Computed values

formula & symmetry & system & method & remark & change in unrelaxed cleavage energy per Ta atom with respect to the pristine crystal [eV] & peak tensile stress in unrelaxed cleavage [GPa] & relative change in peak traction with respect to the pure crystal [%] \\
\hline
Cu & Fm-3m & cleavage through a sheet of Ta on Cu sites in the (100) plane, 3.92 Ta per nm² or 1 per 4 primitive cells of the plane, neutral cell, cut between atomic planes 1.79 Å apart & r2SCAN & not checked against measurements & 0.69 & 25.6 & 8.7 \\